Calculated properties

PET-OMAD-S (machine-learned potential) predicts that Ca3Pb in Pm-3m (+1.6% uniaxial strain along [001]) has a volume of 31 Å³ per atom.